ScLuGa₂O₆ (Cm) by DFT (r2SCAN) (remark: doubtful: it includes the strain energy of another functional's geometry) => mixing enthalpy with respect to Cm GaLuO₃ and Cm GaScO₃ -12.94 meV atom⁻¹
Nb₂CrCN₂(001) surface (Immm), 18.4 Å film by DFT (PBE) => work function 3.11 eV
Mg2CdHg2S2Te3 (Cm), (010) surface, 6.5 Å film by hybrid DFT (HSE06) => ionization energy 5.98 eV
Ga₂TeSe (P3m1), neutral Ga-on-Te antisite (GaTe) (site 1 of 2), 32-atom cell, from the pure elements by PBE+D3(BJ) => energy of formation 2.06 eV
PtSnSe₄, Bi dopant on a Sn site (BiSn) in a sheet, 16.7% Bi by DFT (PBEsol) => work function 5.26 eV
Ti₃ZrN₄(010) surface (C2/m), 6.1 Å film by DFT-LDA => electronic DOS in a window of about ±0.2 eV centered on the Fermi energy 0.507 states/eV per atom
ferroelectric NaNO₂(110) surface, 11.9 Å film by DFT (PBEsol) => specific surface energy 0.12 J m-2
MgC₂(001) surface (I4/mmm), 11.2 Å film by DFT (PBE) => ionization energy 6.92 eV
NaAuF4 (I4/mcm) by HSE06@PBE => theoretical occupied-unoccupied gap 4.121 eV
PbRb₂Cl₆ (Fm-3m), Zr dopant on a Pb site (ZrPb), 1 in 4 by PBE0 => theoretical maximum gap around the Fermi energy 3.412 eV, theoretical occupied-unoccupied gap 3.412 eV
Zn₂MgCdO₄ (Pm) by DFT (PBEsol) => harmonic average of the effective mass of holes over crystal directions 0.529 m₀, shear modulus (VRH average) 32.93 GPa, modulus of elasticity (Hill average) 90.89 GPa, maximum phonon frequency at Γ (simulation cell) 556.0 cm^-1, mixing enthalpy with respect to Pm CdZn₃O₄ and Pm CdMg₃O₄ -1.782 meV atom⁻¹, Voigt-Reuss-Hill Poisson ratio ν_VRH 0.380
Al₃AuLa (I4mm) by MACE-MPA-0 (machine-learned potential) => volume per atom 21.0 Å³ per atom
Bi₂In₂Ni₃(110) surface (C2/m), 7.9 Å film by DFT (PBE) => electronic DOS in a window of about ±0.2 eV centered on the Fermi energy 0.601 states/eV per atom
TiZrSi₂ (Pmc2₁) by DFT-LDA (remark: doubtful: it includes the strain energy of another functional's geometry) => formation energy -0.89 eV per atom
Al₃Ga₂As₂SbP₂ (Cm) by DFT (PBE) => electron band mass 0.11 m₀
ZnSnBi2 (R3m), (11-20) surface, 9.2 Å film by DFT (r2SCAN) => work function 4.23 eV
TaInS₂Se₂(001) surface (P2₁/c), 9.5 Å film by DFT (PBE) => conduction band minimum below the vacuum level 4.61 eV
rock-salt ZrN (Fm-3m), (001) surface, 4.6 Å film by DFT (PBEsol) => specific surface energy 1.64 J m-2
TaAlO₄(100) surface (I-4m2), 3.8 Å film by DFT-LDA => specific surface energy 1.03 J m-2
rutile-type RuO₂, Ir dopant on a Ru site (IrRu), 1 in 8 by DFT (r2SCAN) (remark: doubtful: it includes the strain energy of another functional's geometry) => energy of substitution 0.65 eV
Ga5P2As2Sb (Cm) by DFT-LDA => theoretical occupied-unoccupied gap 0.000 eV
Ta3Nb (Fm-3m), Ti substituting for Ta (next to 4 Nb and 4 Ta), 1 in 24 by DFT (r2SCAN) => energy of substitution 0.21 eV
Ni₃TeO₆ (R3), Fe dopant on a Ni site (FeNi) (site 3 of 3), 1 in 12 by DFT (PBE) => length of lattice vector a 5.152 Å, lattice parameter c 14.01 Å, ⟨dNN⟩ (dopant site, 6-fold coordination) 2.089 Å, relative change in volume per atom 0.691 %
InGaNSb (P3m1), (11-20) surface, 7.7 Å film by DFT (PBE) => ionization energy 4.45 eV